Computed values

According to PBEsol on r2SCAN geometries, Sc diffusing by the vacancy mechanism in cubic AlIr [No. 221] (occupying the Al lattice site, associated with a missing Al atom) (remark: not checked against measurements; activation energies built on it missed their lab check) has a barrier to long-range 3D migration of 3.10 eV and a highest saddle-point energy for solute jumps, relative to the most stable solute–vacancy pair of 3.10 eV.

At the RPBE on r2SCAN geometries level, Mo diffusing by the vacancy mechanism in cubic nickel disilicide [No. 225] (occupying the Ni lattice site, associated with a missing Ni atom) (remark: not checked against measurements; an upper bound; activation energies built on it missed their lab check) shows a barrier to long-range 3D migration of 2.61 eV and a highest saddle-point energy for solute jumps, relative to the most stable solute–vacancy pair of 2.57 eV.

According to r2SCAN, interstitial Mo in MoSi2 [I4/mmm] (remark: this method missed its lab check on diffusion in compounds; its lowest form is Mo on Si's site plus Si interstitial; a lower path may exist) has an activation energy for migration within the ab plane of 1.23 eV, an activated-state energy for defect transport parallel to the basal plane, measured from the unreconstructed structure of 0.02 eV, a migration energy Em (∥ c) of 2.69 eV and an energy of the saddle point for c-axis diffusion above the unreconstructed defect configuration of 1.48 eV.

According to RPBE, diffusion of the pair of substitutional Ti and a vacancy on Si sites in bulk MnP-type NiSi (remark: not checked against measurements) has an activation barrier for migration of 1.06 eV.

According to r2SCAN, Pd_i migration in rutile tin dioxide (path: the lowest for long-range travel along one line, charge +2) (remark: not checked against measurements) has a migration energy ΔEm of 0.88 eV, a volume of migration, defined as +∂Em/∂p of -0.1 Å^3, a dE_m/dε for in-plane biaxial strain, (001) plane (ε > 0 in tension) of -24 meV/% and a slope of the hopping barrier versus tensile strain for uniaxial loading along [100] of -5 meV/%.

At the optB86b-vdW on r2SCAN geometries level, Fe diffusing by the vacancy mechanism in trigonal divanadium nitride [No. 162] (occupying the V lattice site, associated with a missing V atom) (remark: not checked against measurements; activation energies built on it missed their lab check) shows an activation energy for migration within the (001) plane of 2.44 eV, an upper bound on the migration barrier for three-dimensional diffusion of 2.65 eV and a highest saddle-point energy for solute jumps, relative to the most stable solute–vacancy pair of 1.99 eV.

According to rev-vdW-DF2, diffusion of the interstitial N in bulk NiAl (remark: the same calculation in r2SCAN missed its lab check) has an activation barrier for migration of 0.46 eV.

At the PBEsol on r2SCAN geometries level, Rh_i migration in tetragonal iridium oxide [No. 136] (remark: not checked against measurements) shows an Em along [001] of 0.18 eV, a barrier to long-range 3D migration of 1.82 eV and a highest saddle-point energy along the Rh diffusion path relative to bulk Rh of 5.35 eV.